melt-quenched amorphous InGaZnO4 (quench rate 270 K/ps), O atom (bonded to 2 In and 2 Zn at 1.97 to 2.21 Å), pristine structure from quench run 4 by DFT-r2SCAN (remark: such values missed their lab check; a learned potential made the glass) => quadrupole coupling C_Q of ¹⁷O 2.87 MHz, field-gradient asymmetry η 0.60